HfPtIn (space group P-62m) was studied in v2-sregTM, where its density of states within about 0.2 eV of the Fermi level equals 0.279 states/eV per atom.